| Formula | Symmetry | Case | Theory | Remark | Result |
|---|---|---|---|---|---|
| defect chalcopyrite HgAl2Se4 | I-4 | holes | HSE06 with spin–orbit coupling | - | 600 K Seebeck coefficient when doped to 1e+18 carriers per cubic centimeter 734 uV/K; 600 K Seebeck coefficient when doped to 1e+19 carriers per cubic centimeter 536 uV/K; 600 K Seebeck coefficient when doped to 1e+20 carriers per cubic centimeter 343 uV/K; 600 K Seebeck coefficient when doped to 1e+21 carriers per cubic centimeter 167 uV/K |
| AgScSeS | R3m | - | DFT-r2SCAN | - | elastic stiffness constant C11 102 GPa; elastic stiffness constant C12 41.5 GPa; elastic stiffness constant C13 52.3 GPa; elastic stiffness constant C33 135 GPa; elastic stiffness constant C44 10.9 GPa; elastic stiffness constant C14 -4.8 GPa |
| Zr2O(AsO4)2 | C2/m | - | DFT-r2SCAN | - | one-dimensional r.m.s. amplitude of vibration of zirconium atoms at 298 K 0.069 Å; one-dimensional r.m.s. amplitude of vibration of arsenic atoms at 298 K 0.071 Å; one-dimensional r.m.s. amplitude of vibration of oxygen atoms at 298 K 0.106 Å |
| ordered Hf0.25Zr0.75S2 | R-3m | mobile electrons | r2SCAN with spin–orbit coupling | The undoped crystal's own electrons and holes change the coefficient by 10 μV/K or more up to 10¹⁸ per cm³ at 900 K, and the second set's often at heavier doping and lower temperature too. Those values hang on the gap, and on giving electrons and holes the same relaxation time. r2SCAN usually makes a gap too narrow. HSE06 gives these bands a gap of 1.60 eV | 300 K Seebeck coefficient when doped to 1e+18 carriers per cubic centimeter -538 uV/K; 300 K Seebeck coefficient when doped to 1e+19 carriers per cubic centimeter -344 uV/K; 300 K Seebeck coefficient when doped to 1e+20 carriers per cubic centimeter -168 uV/K; 300 K Seebeck coefficient when doped to 1e+21 carriers per cubic centimeter -49 uV/K |